DFT results

Task: estimate the r2SCAN on HSE06 geometries result for F on O's site next to Nb on Zr's site in monoclinic ZrO2 (P21/c) (charge 0, spin 1, on the O site with 3 Zr at a mean 2.09 Å, about C1 symmetry, nucleus: Zr with 7 O at 2.06 to 2.27 Å, 3.38 Å from the atom with the most spin) (remark: hardly checked against measurements for such a metal; the isotropic part lacks core polarization; in a test radical the isotropic part was over 25% off the all-electron value).
Answer: ⁹¹Zr anisotropic hyperfine coupling constant b (A∥ = a + 2b) 0.24 MHz

Q: What does r2SCAN on HSE06 geometries give for Mg on Hf's site next to Sr on Hf's site in HfZrO4 (Pc) (polar orthorhombic phase, Hf and Zr in alternate (001) planes, charge -1, spin 1/2, about C1 symmetry, nucleus: Zr with 7 O at 2.04 to 2.50 Å, 3.46 Å from the atom with the most spin) (remark: this charge is never the stable one; the isotropic part lacks core polarization; in a test radical the isotropic part was over 25% off the all-electron value)?
A: The ⁹¹Zr anisotropic hyperfine coupling constant b (A∥ = a + 2b) is -0.51 MHz.